Within r2SCAN+rVV10, monolayer PtSe2 on Pb(111) is found to have a vacuum level shift on adding the 2D layer of 0.948 eV. the HfS<sub>2</sub> monolayer/Ag(100) interface was studied in r2SCAN+rVV10, where its vacuum level shift on adding the 2D layer equals 0.794 eV. Within r2SCAN+rVV10, the arsenene monolayer/1T-TaSe<sub>2</sub> interface is found to have a vacuum level shift on adding the 2D layer of -0.157 eV. Within r2SCAN+rVV10, the phosphorene monolayer/1T-TaSe<sub>2</sub> interface is found to have a vacuum level shift on adding the 2D layer of -0.044 eV.